Simulation summary

- tricarbonyl(1,3-cyclohexadiene)ruthenium adsorbed on hydroxylated monoclinic HfO2(-111), with 2.3 terminal OH and 2.3 bridging OH per nm², coverage 0.76 per nm², intact: r²SCAN+rVV10 shortest bond from adsorbate O to surface Hf 2.54 Å, maximum adsorption-induced Ru–C bond length change -0.021 Å, maximum adsorption-induced C–O bond length change 0.013 Å
- H-covered Ge(110), reaction SiH2Cl2(g) + H* → SiH2Cl* + HCl(g) (exchange with a surface group; the two bonds swap partners) at a surface Ge atom, 1.36 nm² cell: ωB97M-V//r²SCAN+rVV10 (remark: not checked against measurements) energy of adsorption before reaction, with negative values for bound states -0.31 eV, ΔE_rxn from the separated reactants to the separated products 0.55 eV, reaction energy ΔE, separated reactants → adsorbed products (before desorption) 0.40 eV, desorption energy of the gaseous product 0.14 eV